First-principles data

PBEsol+SOC predicts that D019 MoCo3 in P63/mmc, No. 194 (under biaxial strain of +1% in the (0001) plane, other dimensions fixed) has a calculated band gap E_g of 0.00 eV. HSE06 hybrid DFT gives monoclinic ZrTi3Pt4In2Sb2 in C2, No. 5 (in the ZrTi3Ni4In2Sb2 lattice) a calculated band gap E_g of 1.48 eV. LC-ωPBE gives trigonal HgZn2SeTe2 in P3m1, No. 156 (in the PbZn2SeTe2 lattice) a calculated band gap E_g of 4.14 eV. r2SCAN+D3(BJ) predicts that YLu3Cu4C4 in Pmm2 has a calculated band gap E_g of 0.00 eV.